DFT results

rhombohedral GeSiCSn (space group R3m), neutral tin antisite on the silicon site (Sn_Si), simulation box of 28 atoms
functional: PBE
density of states within about 0.4 eV of the Fermi level: 0.069 states/eV per atom

trigonal ordered TiS₁.₅Se₀.₅ (space group P3m1), neutral sulfur antisite on the selenium site (S_Se), 24-atom cell, chemical potentials of the pure elements
functional: optB86b-vdW
remark: doubtful: it includes the strain energy of another functional's geometry
defect formation energy: -0.51 eV

monoclinic ordered MgCl₀.₅Br₁.₅ (space group P2/m)
functional: SevenNet-0+D3(BJ) (machine-learned potential)
lowest optical phonon at the zone centre (negative if imaginary): 43.54 cm⁻¹

BiSb3STe5 (space group R3m), Se substituting for Te (site 1 of 5), 1 in 20
functional: PBE+D3(BJ)
remark: doubtful
lattice constant c: 58.45 Å